Simulation summary

Crystal & Case & Functional & Remark & (+2/0) charge transition level above the VBM of amorphous Si$_{4}$O$_{5}$N$_{2}$ [eV] & Separation between the amorphous Si$_{4}$O$_{5}$N$_{2}$ conduction-band edge and the +2/0 trap level, E$_{C}$ − E$_{t}$ [eV] & +1/0 trap level above the silicon valence band edge [eV] & (+1/0) charge transition level below the CBM of Si [eV] & (+1/0) charge transition level above the VBM of amorphous Si$_{4}$O$_{5}$N$_{2}$ [eV] & Separation between the amorphous Si$_{4}$O$_{5}$N$_{2}$ conduction-band edge and the +1/0 trap level, E$_{C}$ − E$_{t}$ [eV] \\
\hline
an O vacancy near the interface of Si4O5N2 on Si(001) & 1.3 Å into the amorphous Si4O5N2 from interface 2, at a site bonded to 2 Si & HSE06 hybrid DFT & one site in one model; one charge is only metastable; this method missed its lab check & 1.41 & 4.59 & -1.66 & 2.79 & 0.59 & 5.41 \\